formula & symmetry & case & functional & remark & highest zone-center phonon frequency [cm⁻¹] \\
\hline
Al$_{7}$N$_{2}$P$_{4}$As & R3m, No. 160 & - & r2SCAN meta-GGA & without LO-TO splitting & 737 \\
ruthenium disulfide (RuS$_{2}$) & P4$_{2}$/mnm, No. 136 & - & DFT (PBEsol) & without LO-TO splitting & 483 \\
H2InBr5 & P1 & - & rVV10 & without LO-TO splitting & 2223 \\
Pd$_{2}$Tl$_{3}$ & P-3m1, No. 164 & - & HSE12s & without LO-TO splitting & 137 \\
MgInAlO$_{4}$ & R3m, No. 160 & - & DFT (PBEsol) & without LO-TO splitting & 704 \\
AlSiCN & P3m1 & +2.4% biaxial strain in the (0001) plane & DFT (PBEsol) & without LO-TO splitting & 751 \\
VNi$_{2}$Ag & P4/mmm, No. 123 & - & HSE06 hybrid DFT & without LO-TO splitting & 302 \\
LaYNiCu & Amm2, No. 38 & - & DFT (PBEsol) & without LO-TO splitting & 164 \\
LaIr & R-3m & on the lattice of LaCo & r2SCAN meta-GGA & without LO-TO splitting & 155 \\
Ta$_{4}$AlW$_{5}$ & P4/mmm, No. 123 & - & DFT (PBEsol) & without LO-TO splitting & 347 \\
InGaAlN$_{3}$ & Cm, No. 8 & - & PET-OMAD-S (machine-learned potential) & without LO-TO splitting & 684 \\
MgCdSe$_{2}$ & P-4m2, No. 115 & +1.5% biaxial strain in the (100) plane & DFT (PBEsol) & without LO-TO splitting & 306 \\
Hg$_{2}$PbSSe$_{2}$ & P3m1, No. 156 & - & r2SCAN meta-GGA & without LO-TO splitting & 261 \\
BaLa$_{2}$Zn$_{2}$ & Cmmm, No. 65 & - & HSE12s & without LO-TO splitting & 165 \\
KLaTi$_{2}$O$_{6}$ & C2/m, No. 12 & - & DFT (PBEsol) & without LO-TO splitting & 824 \\
MoP2 & C2/m & - & HISS & without LO-TO splitting & 531 \\
La4P3Se & I4/mmm & - & DFT (PBEsol) & without LO-TO splitting & 259 \\
K2NaInF6 & I4/m & - & SevenNet-l3i5 (machine-learned potential) & without LO-TO splitting & 474 \\
PdAl$_{2}$F$_{6}$ & Fm-3m, No. 225 & - & SevenNet-l3i5 (machine-learned potential) & without LO-TO splitting & 537 \\
Hg2SnTe2Se2 & P2 & at 6 GPa & PET-OMat-S (machine-learned potential) & without LO-TO splitting & 212 \\
Ni$_{2}$CuGa & P4/mmm, No. 123 & on the lattice of Pt2CuGa & r2SCAN meta-GGA & without LO-TO splitting & 156 \\
InB$_{3}$Sb$_{2}$As$_{2}$ & R3m, No. 160 & - & r2SCAN meta-GGA & without LO-TO splitting & 628 \\
NbTi$_{2}$Mo & Fm-3m, No. 225 & - & PET-MAD-S 1.6 (machine-learned potential) & without LO-TO splitting & 247 \\
brownmillerite barium indate & - & -1% biaxial strain in the (001) plane & DFT (PBEsol) & without LO-TO splitting & 635 \\